Calculated properties

| Formula | Space group | Functional | Result | experiment |
|---|---|---|---|---|
| NaYCd2O4 | I4/mmm | r²SCAN shifted to the HSE06 gap | n_⊥c (λ = 589 nm) 2.10; RI at 589 nm (along c) 2.13 | - |
| Rb2KMnO4 | Imm2 | r²SCAN+U shifted to the HSE06 gap | real part of the refractive index for E ∥ a at 589 nm 1.75; refractive index for 589 nm light polarised parallel to the b-axis 1.76; RI at 589 nm (along c) 1.76 | - |
| RbLaW2O8 | C2/m | r²SCAN shifted to the HSE06 gap | refractive index at 589 nm for light polarized nearly perpendicular to the ab plane 2.06; refractive index for 589 nm light polarised parallel to the b-axis 2.06; principal refractive index at 589 nm (5° from a) 2.08 | - |
| CaIn2ZrO6 | R3 | r²SCAN shifted to the HSE06 gap | n_⊥c (λ = 589 nm) 2.03; RI at 589 nm (along c) 1.98 | - |
| Sr5Ta4O15 | P-3m1 | r²SCAN shifted to the HSE06 gap | n_⊥c (λ = 589 nm) 2.09; RI at 589 nm (along c) 2.01 | - |
| AsPS4 | P-1 | r²SCAN+rVV10 shifted to the HSE06 gap | refractive index for 589 nm light polarised parallel to the b-axis 2.55; RI at 589 nm (along c) 2.56; real part of the refractive index for E ∥ a at 589 nm 2.79 | - |
| triclinic C7H19CoN12 | P-1, triclinic | r²SCAN+rVV10 shifted to the HSE06 gap | refractive index at 589 nm in a direction 49° from the b axis 1.71; principal refractive index at 589 nm (38° from a) 1.90; refractive index at 54° from [001] at a wavelength of 589 nm 1.93 | - |
| orthorhombic Li8P2Se | Immm, orthorhombic | r²SCAN shifted to the HSE06 gap | real part of the refractive index for E ∥ a at 589 nm 2.57; refractive index for 589 nm light polarised parallel to the b-axis 2.68; RI at 589 nm (along c) 2.62 | - |
| monoclinic C8H6Cl2Cu2N4 | P2_1/c, monoclinic | r²SCAN+rVV10 shifted to the HSE06 gap | refractive index at 18° from [001] at a wavelength of 589 nm 2.07; refractive index for 589 nm light polarised parallel to the b-axis 2.54; principal refractive index at 589 nm (43° from a) 2.05 | - |
| trigonal SrHf(PO4)2 | P-3, trigonal | r²SCAN shifted to the HSE06 gap | n_⊥c (λ = 589 nm) 1.68; RI at 589 nm (along c) 1.72 | - |
| K3In2As3 | Cmce | r²SCAN+rVV10 shifted to the HSE06 gap | real part of the refractive index for E ∥ a at 589 nm 3.60; refractive index for 589 nm light polarised parallel to the b-axis 3.30; RI at 589 nm (along c) 3.06 | - |
| PbGa2Br8 | C2/m | r²SCAN+rVV10 shifted to the HSE06 gap | refractive index for 589 nm light polarised parallel to the b-axis 1.91; refractive index at 23° from [001] at a wavelength of 589 nm 1.99; principal refractive index at 589 nm (17° from a) 2.02 | - |
| rhombohedral CaC2 | R-3m, rhombohedral | r²SCAN shifted to the HSE06 gap | n_⊥c (λ = 589 nm) 1.82; RI at 589 nm (along c) 2.24 | CaC2 (tetragonal, I4/mmm): refractive index 1.75 (at 589 nm, single value), refractive index 1.75 (at 589 nm, 298 K) |
| orthorhombic ScTaIr2Sb2 | Pmn2_1, orthorhombic | r²SCAN shifted to the HSE06 gap | real part of the refractive index for E ∥ a at 589 nm 4.44; refractive index for 589 nm light polarised parallel to the b-axis 4.45; RI at 589 nm (along c) 4.45 | - |
| tetragonal RbK2VSe4 | I-42m, tetragonal | r²SCAN+rVV10 shifted to the HSE06 gap | n_⊥c (λ = 589 nm) 2.86; RI at 589 nm (along c) 2.81 | - |
| monoclinic Rb2NbSe2S | C2/m, monoclinic | r²SCAN+rVV10 shifted to the HSE06 gap | refractive index for 589 nm light polarised parallel to the b-axis 2.14; principal refractive index at 589 nm (4° from a) 2.39; refractive index at 589 nm for light polarized nearly perpendicular to the ab plane 2.49 | - |
| monoclinic AgCuSe | Cm, monoclinic | r²SCAN+rVV10 shifted to the HSE06 gap | refractive index for 589 nm light polarised parallel to the b-axis 3.49; n (λ = 589 nm, E nearly ⊥ bc) 3.82; refractive index at 4° from [001] at a wavelength of 589 nm 4.32 | - |
| LaNbRh2Sb2 | Pmn21 | r²SCAN shifted to the HSE06 gap | real part of the refractive index for E ∥ a at 589 nm 5.19; refractive index for 589 nm light polarised parallel to the b-axis 5.42; RI at 589 nm (along c) 5.33 | - |
| orthorhombic C18H14N2O5 | Cmc2_1, orthorhombic | r²SCAN+rVV10 shifted to the HSE06 gap | real part of the refractive index for E ∥ a at 589 nm 2.31; refractive index for 589 nm light polarised parallel to the b-axis 1.57; RI at 589 nm (along c) 1.93 | - |
| orthorhombic LaGe3N5 | P2_12_12_1, orthorhombic | r²SCAN shifted to the HSE06 gap | real part of the refractive index for E ∥ a at 589 nm 2.34; refractive index for 589 nm light polarised parallel to the b-axis 2.32; RI at 589 nm (along c) 2.33 | - |
| monoclinic Li2Pb3HfS6 | C2/m, monoclinic | r²SCAN shifted to the HSE06 gap | real part of the refractive index for E ∥ a at 589 nm 3.08; refractive index for 589 nm light polarised parallel to the b-axis 3.09; n(589 nm, E ⊥ ab) 3.43 | - |
| Ba4SnTe5 | I4 | r²SCAN+rVV10 shifted to the HSE06 gap | n_⊥c (λ = 589 nm) 2.91; RI at 589 nm (along c) 2.93 | - |
| triclinic Ca2MnCr2O8·2H2O | P-1, triclinic | r²SCAN+U shifted to the HSE06 gap | principal refractive index at 589 nm (53° from a) 1.98; refractive index at 589 nm in a direction 30° from the b axis 2.03; principal refractive index at 589 nm (38° from a) 2.18 | - |
| C17H11N3O3 | P21 | r²SCAN+rVV10 shifted to the HSE06 gap | principal refractive index at 589 nm (21° from a) 1.66; refractive index for 589 nm light polarised parallel to the b-axis 2.10; refractive index at 16° from [001] at a wavelength of 589 nm 2.55 | - |
| LiMnPaSe4 | Imma | r²SCAN+rVV10 shifted to the HSE06 gap | real part of the refractive index for E ∥ a at 589 nm 3.10; refractive index for 589 nm light polarised parallel to the b-axis 3.42; RI at 589 nm (along c) 3.34 | - |
| trigonal Y6FeSi2S14 | P3, trigonal | r²SCAN shifted to the HSE06 gap | n_⊥c (λ = 589 nm) 2.48; RI at 589 nm (along c) 2.46 | - |
| rhombohedral K3Tl4InBr8 | R-3m, rhombohedral | r²SCAN shifted to the HSE06 gap+SOC | n_⊥c (λ = 589 nm) 2.16; RI at 589 nm (along c) 2.17 | - |
| rhombohedral RbAcS2 | R-3m, rhombohedral | r²SCAN+rVV10 shifted to the HSE06 gap | n_⊥c (λ = 589 nm) 2.17; RI at 589 nm (along c) 2.06 | - |
| triclinic C16H4F10N4 | P-1, triclinic | r²SCAN+rVV10 shifted to the HSE06 gap | principal refractive index at 589 nm (46° from a) 1.47; refractive index at 589 nm in a direction 33° from the b axis 1.90; principal refractive index at 589 nm (45° from a) 2.15 | - |
| trigonal KTlWF6 | P-31c, trigonal | r²SCAN+U shifted to the HSE06 gap | n_⊥c (λ = 589 nm) 1.63; RI at 589 nm (along c) 1.62 | - |
| tetragonal K2TaF6 | P4_2/mnm, tetragonal | r²SCAN shifted to the HSE06 gap | n_⊥c (λ = 589 nm) 1.41; RI at 589 nm (along c) 1.43 | - |
| rhombohedral CdIn4P4S | R3m, rhombohedral | r²SCAN+rVV10 shifted to the HSE06 gap | n_⊥c (λ = 589 nm) 3.24; RI at 589 nm (along c) 3.23 | - |